Simulation summary

Within HSE06 hybrid DFT, Al-doped polar orthorhombic ZrO2 (Pca2₁) with Al on 18.8% of cation sites and charge-compensating vacancies on 4.69% of O sites (unstressed, disorder represented by a single Zr26Al6O61 quasirandom cell) (remark: not checked against measurements; the polar phase is strongly distorted) is found to have a mean optical permittivity of 4.36.